crystal	symmetry	system	theory	remark	substitutional energy [eV]
φ-AgIn2	-	In-site Hg, 1 in every 16 substituted	PBEsol	-	0.12
V5S8	C2/m, No. 12	S-site Re (site 1 of 3), 1 in every 16 substituted	SevenNet-l3i5 (machine-learned potential)	-	3.38
CsLiMnTe2	I-4m2, No. 119	Mn-site Cu, 1 in every 5 substituted	PBEsol	not the ground state	0.07
La4Pt3Cu	Pmm2, No. 25	Pt-site Al (site 3 of 3), 1 in every 12 substituted	PBEsol	-	1.81
ordered Mg0.25Cd0.75Te	P-43m, No. 215	Te-site Sb, 1 in every 16 substituted	r2SCAN	-	2.00
SnSb11	P3m1, No. 156	Sn-site Bi, 1 in every 4 substituted	r2SCAN	-	-0.09
β-TeI	-	Te-site Se (5-fold site), 1 in every 12 substituted	SevenNet-l3i5+D3(BJ) (machine-learned potential)	-	0.02
Zr3Ag3S8	R-3m, No. 166	Ag-site In (6-fold site), 1 in every 6 substituted	PBEsol	-	-2.04
ordered Ti2CS0.5Se0.5	P-6m2, No. 187	S-site F, 1 in every 4 substituted	r2SCAN+SOC	-	-0.75
ordered SrPd2P0.5Sb1.5	P-4m2, No. 115	P-site Te, 1 in every 4 substituted	r2SCAN+rVV10+SOC	doubtful: it includes the strain energy of another functional's geometry	-0.38
WPt6Au	P4/mmm, No. 123	Au-site Cu, 1 in every 4 substituted	PBEsol	-	-0.38
ordered Sn0.25Ge0.75O2	C2, No. 5	Ge-site Al (site 2 of 2), 1 in every 6 substituted	r2SCAN+D3(BJ)-ATM	doubtful: it includes the strain energy of another functional's geometry	-0.81
Ir3Si2	P-3m1, No. 164	Ir-site Cu (11-fold site), 1 in every 18 substituted	PBEsol	-	1.47
AgIn3P2Se2	P-4m2	Te substituting for P, 1 in 8	PBEsol+D3(BJ)	doubtful: it includes the strain energy of another functional's geometry	0.76
SrMoN3	P1, No. 1	N-site As (site 4 of 6), 1 in every 18 substituted	PBEsol	-	2.47
Sr8MgIn2	Immm, No. 71	In-site Al, 1 in every 6 substituted	r2SCAN+SOC	doubtful: it includes the strain energy of another functional's geometry	0.96
ordered ScSe0.5S0.5	P6_3/mmc, No. 194	Se-site Br, 1 in every 8 substituted	r2SCAN+rVV10+SOC	-	1.21
Hf3PTe3	P21/m	Se substituting for Te (4-fold site), 1 in 12	r2SCAN	-	-0.76
La2RhCo3As4	C222	Si substituting for As (site 1 of 3), 1 in 12	r2SCAN	-	0.35
CaZr2Pd9	P4/mmm, No. 123	Zr-site Ta, 1 in every 4 substituted	PBEsol	-	1.10
La2Zn2AsSbO2	P4mm, No. 99	Zn-site Cd, 1 in every 8 substituted	optB88-vdW	doubtful: it includes the strain energy of another functional's geometry	0.22
SrPtZn	P-6m2, No. 187	Zn-site Hg, 1 in every 8 substituted	r2SCAN	-	0.31
Ag3Cu2InSn2	Pm, No. 6	Ag-site Cd (next to 2 Ag, 4 Cu, 2 In and 3 Sn), 1 in every 12 substituted	HSE06	-	0.18
Mg3Y3PtPd2	P31m	Sn substituting for Mg, 1 in 9	HSE06	-	-0.91
B20 PdAl	-	Pd-site Mg, 1 in every 16 substituted	rVV10	doubtful: it includes the strain energy of another functional's geometry	1.35
MnPd12Au3	P4/mmm, No. 123	Pd-site Zn (site 5 of 5), 1 in every 24 substituted	PBEsol	-	-1.24
Ti3Ni4Si4	C2/m, No. 12	Ti-site Mn (6-fold site), 1 in every 9 substituted	r2SCAN+rVV10	-	1.53
Sr2Cu3O5	Cmmm, No. 65	O-site S (site 2 of 3), 1 in every 20 substituted	HSE06	-	1.95
rhombohedral UCdO4	-	Cd-site Ga, 1 in every 4 substituted	mBEEF	doubtful: it includes the strain energy of another functional's geometry	-0.41
CuAs7PS7Br	P2_1/c, No. 14	Br-site Cl, 1 in every 4 substituted	r2SCAN+D4	-	-0.27
MgHOF	Pnma	Se substituting for O, 1 in 8	SCAN	doubtful: it includes the strain energy of another functional's geometry	5.47
ReI3	P2_1/m, No. 11	I-site Cl (site 3 of 6), 1 in every 18 substituted	rVV10	-	-0.64